Computed values

r2SCAN run on AgIn [P21/m] finished: unscreened plasma energy of the conduction electrons = 7.54 eV, lowest of the three principal unscreened plasma energies = 6.68 eV, energy of the lowest-lying plasmon = 10.07 eV, plasmonic quality factor −ε1/ε2 at 633 nm = 1.1, absorptance averaged over the solar spectrum in the opaque limit = 19 %, T_vis of a 10 nm film = 17 %
r2SCAN run on EuRh3B2 [P6/mmm] finished: unscreened plasma energy of the conduction electrons = 3.30 eV, lowest of the three principal unscreened plasma energies = 2.81 eV, energy of the lowest-lying plasmon = 12.95 eV, plasmonic quality factor −ε1/ε2 at 633 nm = 0.02, absorptance averaged over the solar spectrum in the opaque limit = 47 %, T_vis of a 10 nm film = 27 %
r2SCAN run on Pt2GeSi [Pmc21] finished: unscreened plasma energy of the conduction electrons = 4.53 eV, lowest of the three principal unscreened plasma energies = 4.22 eV, energy of the lowest-lying plasmon = 19.39 eV, absorptance averaged over the solar spectrum in the opaque limit = 49 %, T_vis of a 10 nm film = 26 %, width of the hyperbolic region = 0.00 eV
r2SCAN+rVV10 run on NiSe2 (nickel diselenide) [P-3m1] finished: unscreened plasma energy of the conduction electrons = 4.44 eV, lowest of the three principal unscreened plasma energies = 4.34 eV, energy of the lowest-lying plasmon = 6.08 eV, plasmonic quality factor −ε1/ε2 at 633 nm = 0.25, absorptance averaged over the solar spectrum in the opaque limit = 37 %, T_vis of a 10 nm film = 20 %
r2SCAN run on Y4C2BiS [P-6m2] finished: unscreened plasma energy of the conduction electrons = 3.06 eV, lowest of the three principal unscreened plasma energies = 0.71 eV, energy of the lowest-lying plasmon = 15.97 eV, absorptance averaged over the solar spectrum in the opaque limit = 57 %, T_vis of a 10 nm film = 42 %, width of the hyperbolic region = 0.14 eV
r2SCAN run on Sc6FeGe2 [P-62m] finished: unscreened plasma energy of the conduction electrons = 1.54 eV, lowest of the three principal unscreened plasma energies = 1.13 eV, energy of the lowest-lying plasmon = 14.90 eV, absorptance averaged over the solar spectrum in the opaque limit = 48 %, T_vis of a 10 nm film = 31 %, width of the hyperbolic region = 0.00 eV
r2SCAN run on SrAgAl2 [R3m] finished: unscreened plasma energy of the conduction electrons = 4.75 eV, lowest of the three principal unscreened plasma energies = 4.00 eV, energy of the lowest-lying plasmon = 10.60 eV, plasmonic quality factor −ε1/ε2 at 633 nm = 0.28, absorptance averaged over the solar spectrum in the opaque limit = 43 %, T_vis of a 10 nm film = 36 %
r2SCAN run on MgZn6Ga2 [Immm] finished: unscreened plasma energy of the conduction electrons = 7.80 eV, lowest of the three principal unscreened plasma energies = 7.50 eV, energy of the lowest-lying plasmon = 12.79 eV, plasmonic quality factor −ε1/ε2 at 633 nm = 1.6, absorptance averaged over the solar spectrum in the opaque limit = 15 %, T_vis of a 10 nm film = 12 %
r2SCAN run on Rh5Ga2As [Pbam] finished: unscreened plasma energy of the conduction electrons = 2.62 eV, lowest of the three principal unscreened plasma energies = 2.24 eV, energy of the lowest-lying plasmon = 20.67 eV, absorptance averaged over the solar spectrum in the opaque limit = 41 %, T_vis of a 10 nm film = 17 %, width of the hyperbolic region = 0.00 eV
r2SCAN run on TaFe4Co [F-43m] finished: unscreened plasma energy of the conduction electrons = 3.15 eV, energy of the lowest-lying plasmon = 9.56 eV, absorptance averaged over the solar spectrum in the opaque limit = 39 %, T_vis of a 10 nm film = 17 %, absorptive part ε2 of the interband dielectric function averaged from 800 to 2500 nm = 47
r2SCAN+rVV10 run on Sr4Pt [Cmce] finished: unscreened plasma energy of the conduction electrons = 2.00 eV, lowest of the three principal unscreened plasma energies = 1.81 eV, energy of the lowest-lying plasmon = 5.10 eV, plasmonic quality factor −ε1/ε2 at 633 nm = 0.95, absorptance averaged over the solar spectrum in the opaque limit = 38 %, T_vis of a 10 nm film = 56 %
r2SCAN run on BaSrCuGe2Si [Fmmm] finished: unscreened plasma energy of the conduction electrons = 1.67 eV, lowest of the three principal unscreened plasma energies = 1.23 eV, energy of the lowest-lying plasmon = 11.98 eV, absorptance averaged over the solar spectrum in the opaque limit = 58 %, T_vis of a 10 nm film = 30 %, width of the hyperbolic region = 0.00 eV